DFT results

| crystal | symmetry | system | theory | result |
|---|---|---|---|---|
| hexagonal close-packed Ni | - | - | revPBE | lowest zone-centre optic mode frequency (negative when imaginary) 115.3 1/cm |
| Fe14CoNi | Cmmm | - | EAM (force field) | lowest zone-centre optic mode frequency (negative when imaginary) 81.16 1/cm |
| NaAgClBr | R3m, #160 | (0001)-plane biaxial strain: +1.5%, cell clamped out of plane | PBEsol | lowest zone-centre optic mode frequency (negative when imaginary) 62.86 1/cm; mean clamped-ion dielectric constant 3.828 |
| ordered Hg0.75Zn0.25Te | P-4m2, #115 | (001)-plane biaxial strain: +2.4%, cell clamped out of plane | LDA | lowest zone-centre optic mode frequency (negative when imaginary) 24.04 1/cm |